Computed values

| Crystal | Symmetry | Case | Theory | Result |
|---|---|---|---|---|
| AlPS4 | I222, #23 | T = 300 K | r2SCAN+rVV10 | κL 6.9 W/m·K; κL (isotopically pure) 7.0 W/m·K; κph with boundary scattering for 100 nm grains 5.3 W/m·K; lattice contribution to the thermal diffusivity 5.0 mm²/s; CV 1.39 MJ/(m³ K); heat-capacity-weighted mean anharmonic linewidth relative to frequency (%) 2.2 |
| α-Sn | Fd-3m | - | r2SCAN meta-GGA | mean onsite force constant of the tin atoms 127 N/m |